Calculated properties

r2SCANh run on orthorhombic Sr₂MnO₃ (space group Pca2₁, no. 29) finished: calculated direct gap Eg^dir = 2.64 eV, crystallographic density Dx = 4.90 g/cc, signed distance to the hull of all other phases (positive above) = 44 meV/atom
r2SCAN meta-GGA run on monoclinic Ag₂ScRuO₅ (space group Cm, no. 8) finished: crystallographic density Dx = 6.14 g/cc, signed distance to the hull of all other phases (positive above) = 20 meV/atom, cohesive energy (E_coh) = 4.90 eV per atom, DOS at EF = 0.17 per eV per atom
r2SCAN+rVV10 run on γ-GaSe finished: shear modulus G = 20 GPa, elastic modulus = 50 GPa
r2SCAN meta-GGA run on orthorhombic FeOsO₄ (space group Cmmm, no. 65) finished: average volume per atom = 10.6 Å³ per atom
a photovoltaic cell's simulation (drift-diffusion, with HSE06's gap and AMSET on r2SCAN's bands) run on orthorhombic BiAl₃Te₃ (space group C222₁, no. 20), light: 520, lifetime: 1, gap: HSE06, bands: semilocal finished: ηPV (520 nm laser illumination) = 39.1 %, Voc under 520 nm laser irradiation = 1.12 V, short-circuit current per unit incident power under 520 nm laser illumination = 412 mA/W, J–V curve fill factor at a laser wavelength of 520 nm = 85 %
r2SCAN meta-GGA run on trigonal Sc₂TaC₂ (space group P-3m1, no. 164) finished: crystallographic density Dx = 6.79 g/cc, signed distance to the hull of all other phases (positive above) = -56 meV/atom, cohesive energy (E_coh) = 7.01 eV per atom, DOS at EF = 0.29 per eV per atom
r2SCAN meta-GGA run on monoclinic MnZr₃N₅ (space group P2₁/c, no. 14) finished: largest atomic magnetic moment = 3.17 μ_B, μ_0M_s = 0.00 T, min(E_non-FM) − EFM = -27 meV per magnetic atom
r2SCAN+rVV10 run on SnOS (space group P21/c) finished: E_form = -1.10 eV per atom
r2SCAN+rVV10 run on orthorhombic NiScAlS₄ (space group Imma, no. 74) finished: largest atomic magnetic moment = 1.40 μ_B, μ_0M_s = 0.00 T, min(E_non-FM) − EFM = -120 meV per magnetic atom
r2SCAN meta-GGA run on orthorhombic Fe₇Al₈ (space group Cmmm, no. 65) finished: bulk elastic modulus = 107 GPa
r2SCAN meta-GGA run on orthorhombic Li₃BaHoO₄ (space group Pnma, no. 62) finished: average volume per atom = 12.2 Å³ per atom
HSE06+D3 run on tetragonal As₂O₃ (space group P-42₁c, no. 114) finished: calculated direct gap Eg^dir = 4.48 eV, crystallographic density Dx = 3.34 g/cc, signed distance to the hull of all other phases (positive above) = 65 meV/atom; vs lab value: As2O3 (monoclinic, P21/c): band gap 4.0 eV; As2O3 (phase not stated): density 3870 kg/m³
r2SCAN meta-GGA run on orthorhombic CoInSn₂ (space group Cmcm, no. 63), nonmagnetic calculation finished: E_form = 0.04 eV per atom
r2SCAN meta-GGA run on tetragonal Ti₄Fe₁₆AlSi₁₁ (space group I4/mmm, no. 139) finished: average volume per atom = 10.8 Å³ per atom
r2SCAN meta-GGA run on monoclinic Pd₂HfO₆ (space group Pc, no. 7) finished: net magnetization = 0.00 μB per atom
r2SCAN+U run on monoclinic Cu₂PtO₄ (space group C2/m, no. 12) finished: net magnetization = 0.00 μB per atom